gaseous CuCl(PMe3), name: chloro(trimethylphosphine)copper by CCSD(T)//ωB97X-D3(BJ) (remark: not checked against measurements; the ion is at best metastable) -> VDE of the anion 0.37 eV
gaseous C6F6, name: hexafluorobenzene by CCSD(T)//ωB97X-D3(BJ) (remark: not checked against measurements) -> VDE of the anion 1.45 eV